Simulation summary

We ran WC on Nb4N5 (I4/m) and found that its electronic DOS in a window of about ±0.4 eV centered on the Fermi energy is 0.241 states/eV per atom.
We ran PBEsol on the Sr6Rh2Ag (10-10) surface (P-31m) (t_film = 12.7 Å) and found that its electronic DOS in a window of about ±0.2 eV centered on the Fermi energy is 0.678 states/eV per atom.
When a (10-10)-oriented slab of MnNi5 (approximately 7 Å in thickness, {11-20}-oriented in the parent hexagonal frame, platinum in place of the outermost nickel) is calculated with MS-B86bl, the electronic DOS in a window of about ±0.2 eV centered on the Fermi energy is 1.051 states/eV per atom, the spin polarization near the Fermi level is -37.62 % and the largest on-site spin moment is 3.577 μB.
We ran HISS on a neutral Pt monovacancy (next to 2 S, 2 Se and 2 Te) in Pt5S4Se3Te3 (P1) (simulation box of 30 atoms) (remark: doubtful: the cell, or its vacuum, may be too small for this result) and found that its electronic DOS in a window of about ±0.4 eV centered on the Fermi energy is 0.110 states/eV per atom.
We ran r2SCAN+D3(BJ) on Cd incorporated on the Bi sublattice (site 2 of 3) in nevskite (BiSe) (sublattice concentration 1/18) (remark: doubtful) and found that its substitution energy E_sub is -0.4 eV.
We ran AM05 on Y3PBi2 (P-3m1) and found that its calculated band-gap energy is 0.0 eV.
We ran r2SCAN on the (110) surface of Mg3Gd (Fm-3m) (5.1 Å film) (remark: not the ground state) and found that its electronic DOS in a window of about ±0.2 eV centered on the Fermi energy is 0.842 states/eV per atom, its spin polarization near the Fermi level is 48.08 % and its largest on-site spin moment is 7.501 μB.
When the (110) surface of Ag3Cu2 (P4mm) (6.1 Å film) is calculated with PET-MAD-S 1.6 (machine-learned potential), the E_surf is 1.2 J m-2.
When La3Co3Sb (P63/m) is calculated with SevenNet-0 (machine-learned potential), the stiffness matrix element C44 is 20.00 GPa, the Poisson's ratio (Voigt–Reuss–Hill average) is 0.366, the aggregate compressional wave velocity VP is 3.199 km/s, the isotropic aggregate VS is 1.472 km/s and the elastic-constant Debye temperature TD is 168.7 K.
We ran r2SCAN+rVV10 on a two-dimensional crystal of ZnRe2O8 (P-3m1) (number of layers: 2) and found that its calculated band-gap energy is 4.3 eV.
We ran r2SCAN+rVV10 on TiTaNbMo6 (P312) (remark: doubtful: it includes the strain energy of another functional's geometry) and found that its formation enthalpy is -0.1 eV/atom.
We ran HSEsol on a neutral Hf-on-Zr antisite in Hf2Zr2VS10 (C2/m) (30-atom cell) and found that its total spin magnetic moment of the cell is 2 μB and its largest on-site spin moment is 1.105 μB.
We ran mBEEF on Zn incorporated on the Cu sublattice in stannite Cu2CdSiTe4 (sublattice concentration 1/8) (remark: doubtful: it includes the strain energy of another functional's geometry) and found that its substitution energy E_sub is 0.4 eV.
When a neutral I vacancy (site 2 of 2) in RbK2LaI6 (R3) (30-atom cell, from the pure elements) is calculated with PBEsol, the E_form is 3.5 eV.
We ran HSE06 on BaSe2S (P-421m) and found that its calculated smallest valence-to-conduction band gap at the same k-point is 2.070 eV.
When the (001) surface of Bi2O2Se (C2/c) (11.5 Å film) is calculated with HISS (remark: doubtful: it includes the strain energy of another functional's geometry), the E_surf is 0.3 J m-2.